Simulation summary

Sb on W's site in amorphous Ta40W35Si25, mean over sites by r²SCAN (remark: not checked against measurements; a learned potential made the glass; some hops end in hardly any well; only 1 site gave a value; sites were chosen for an easy hop of the host's atom) → barrier to hop into a neighbouring W vacancy 0.88 eV, activation energy of the vacancy hop relative to W's own (barrier difference less binding) -2.20 eV
Be on W's site in amorphous W50Si20N30, mean over sites by r²SCAN (remark: not checked against measurements; a learned potential made the glass; sites were chosen for an easy hop of the host's atom) → barrier to hop into a neighbouring W vacancy 0.70 eV